compound & symmetry & case & functional & remark & result \\
\hline
InN & P6$_3$mc, hexagonal & B4 structure, tensile axis ∥ [10-10], uniaxial stress state & RPBE & not checked against measurements & engineering strain at the peak of the tensile stress–strain curve 20 % \\
gas-phase protolysis of the tantalum complex Ta(N(CH$_3$)$_2$)5 by CH$_3$OH to give Ta(N(CH$_3$)$_2$)4(CH$_3$O) + HN(CH$_3$)$_2$ & - & - & PW6B95-D3(BJ)//ωB97X-D3(BJ) & the same calculation in ωB97M-V missed its lab check on activation energies & enthalpy of activation at 298 K (singlet pathway, from separated reactants) -20.6 kJ/mol \\
Mo$_2$C & Pbcn, orthorhombic & vacancy-assisted Rh migration, substituting for Mo, with an Mo vacancy partner, cell setting a < c < b & DFT (r2SCAN) & - & Q$_{Bader}$(Rh), lowest-energy state -0.08 e; m_Rh, lowest-energy state 0 μ_B; ΔV$_{rel}$ (ground state) -5.5 Å3; nearest rhodium-carbon separation in the lowest-energy state 2.06 Å \\
otherwise clean Si0.5Ge0.5(001)-2×1, strained to the lattice of Si (−2.0%) & - & reaction SiHCl* → SiCl* + H* (decomposition of an adsorbed fragment; the group's H moves to a surface Ge atom that is bonded to its site) bridging neighbouring atoms of two dimers in one row (Si and Si), 2.36 nm² cell & r2SCAN+rVV10 & not checked against measurements; one random arrangement of the alloy; the reference surface relaxed to a lower form & ΔE$_{rxn}$ 0.24 eV; ΔE$_r$ (product at best site found) -0.13 eV \\
amorphous WO3 & - & one He atom & r2SCAN on r2SCAN+rVV10 geometries & not checked against measurements; a learned potential made the glass; its cells are open ones, with large voids; in some cells counted from a lower form of the glass & dissolution energy at the most favourable site (referenced to the free gas, negative for binding, 3-cell median) 0.00 eV \\
clean Si(111)-2×2 with adatoms & - & band of the antisymmetric Si-Cl stretch of Cl bonded to Si (one mode per cell) at the reacting site after the step SiH2Cl2(g) → SiHCl2* + H* (at an adatom and the nearest rest atom (bare Si and bare Si)), 1.5 nm² per periodic cell & r2SCAN+rVV10 & not checked against measurements; the product may have lower forms & IR band intensity per simulation cell (electric field along the surface normal) 1.1 km/mol \\
SiO$_2$(101) (α-cristobalite, 4.9 single silanols/nm²) & - & reaction O-H* + SiMe4 → O-SiMe3* + CH4 (first ligand exchange), A$_{cell}$ = 1.63 nm² & r2SCAN+rVV10 & not checked against measurements & energy change on reactant adsorption (adsorbed minus separated) -0.43 eV; ΔE$_{rxn}$ (separated reactants → separated products) -1.58 eV; E(adsorbed products before desorption) − E(separated reactants) -1.78 eV; gaseous product desorption energy 0.20 eV \\
bilayer of GaSe-type Ga2SSe (Se-Ga-Ga-S from the bottom) on ZrS2 in AbC CbbC stacking & - & stacking listed bottom to top, anions in uppercase, layers strained to a common in-plane lattice constant & optB86b-vdW & not checked against measurements; sensitive to the choice of valence shells & energy relative to AbC AccA stacking 69.15 meV per unit cell; spacing of the atomic planes bounding the van der Waals gap 3.604 Å \\